Computed values

Within a mean-field microkinetic model on r2SCAN+rVV10//rev-vdW-DF2 (worse than guessing on published processes), thermal ALD of Ru on Ru(0001) from Ru(MeCp)2, then O3, then H2 (doses: 10 Pa for 2 s then 100 Pa for 10 s then 100 Pa for 10 s, with 5 s purges) (remark: this model missed its lab check; the model has no sink for the precursor's carbon, so any that stays limits growth; no growth of Ru; that may be false, as this functional puts deposition too far uphill) is found to have a net Ru growth per cycle (200 °C) of 0.12 atoms/nm².